Computed values

Crystal, Symmetry, Theory, Result
Sr2GeCl6, P21/c, r2SCAN+rVV10 shifted to the HSE06 gap, optical absorption edge at 1 μm⁻¹ (direct transitions only) 4.67 eV; theoretical absorption onset relative to the band gap 0.10 eV; optical absorption edge at 10 μm⁻¹ (direct transitions only) 4.76 eV; α_dir(589 nm) 0.00 per μm; ideal solar cell efficiency for a 0.5 μm thick absorber with direct absorption only 0.0 %
Rb4Cu3Br10, I4/mmm, r2SCAN+rVV10, net spin moment 0.03 μB/atom
C15H9F5N2O, P-1, DFT-HSE06, theoretical min. direct gap 2.94 eV; theoretical E_gap with SO coupling 2.86 eV
RbK2UBr6, R3, r2SCAN+U, avg. Bader charge (Rb) 0.86 e; avg. Bader charge (K) 0.86 e; avg. Bader charge (U) 2.04 e; avg. Bader charge (Br) -0.77 e
YNiCu2Zn, Imm2, DFT-r2SCAN, nearest-neighbour bond length d(Ni–Cu) 2.35 Å; nearest-neighbour bond length d(Ni–Zn) 2.42 Å; nearest-neighbour bond length d(Y–Ni) 2.92 Å
Ir3Zn8, C2/m, DFT-r2SCAN, elastic stiffness C44 119 GPa; elastic stiffness C55 65.6 GPa; elastic stiffness C66 104 GPa; elastic stiffness C15 35.6 GPa; elastic stiffness C25 -10.5 GPa; elastic stiffness C35 -26.4 GPa
SrPd4P2, Cmmm, DFT-r2SCAN, imaginary part of the interband dielectric function at 3 eV 11; imaginary part of the interband dielectric function at 5 eV 4.9
AgIr(SO4)2, C2/m, DFT-r2SCAN, avg. Bader charge (Ag) 0.82 e; avg. Bader charge (Ir) 1.65 e; avg. Bader charge (S) 4.04 e; avg. Bader charge (O) -1.32 e
LiEuMo2O8, P2/c, DFT-r2SCAN, magnitude of C_Q(Mo) 7.41 MHz; highest Mo NQR frequency 1.99 MHz
Ag2Al5, C2/m, DFT-r2SCAN, enthalpy of formation 0.00 eV/atom
KCuRuF6, C2, DFT-r2SCAN, hole effective mass at 2° from the a axis 47 m_0
Hf6CrRu5, Immm, DFT-r2SCAN, enthalpy of formation -0.68 eV/atom
ZnC4N2H4I2, P21/m, DFT-HSE06, theoretical min. direct gap 2.70 eV; theoretical E_gap with SO coupling 2.54 eV; theoretical minimum direct band gap with spin-orbit coupling 2.55 eV
LaAg3S3, R-3, DFT-r2SCAN, mean Bader basin volume V_Bader of Ag 20.5 Å³; mean Bader basin volume V_Bader of La 20.6 Å³; mean Bader basin volume V_Bader of S 25.8 Å³
Zn2CrTa2O8, C2/c, r2SCAN+U shifted to the HSE06 gap, principal refractive index at 589 nm (axis inclined 27° to c) 2.23; refractive index at 589 nm for light polarized at 25° to a 2.30; n_b(589 nm) 2.34
Nd3BeCrS7, P63, r2SCAN shifted to the HSE06 gap, ordinary refractive index at 589 nm 2.88; refractive index along the c axis at 589 nm 2.99